First-principles data

crystal  symmetry  method  mean atomic volume [Å3/atom]
InAl4As5  P21  r²SCAN+rVV10  23.7
CoFe2Zr3O  Fd-3m, cubic  DFT (r2SCAN)  14.8
Pd2TaGe3  Pmn21, orthorhombic  DFT (r2SCAN)  16.8
Na2Ni3Cl8  R-3m  r²SCAN+U  21.8
Ge2SeS  P21/m, monoclinic  r²SCAN+rVV10  22.4
MoNiIrSi2  P21/m  DFT (r2SCAN)  13.4
SnNb2O5  P1  r²SCAN+rVV10  14.7
WSe5  P21, monoclinic  r²SCAN+rVV10  26.4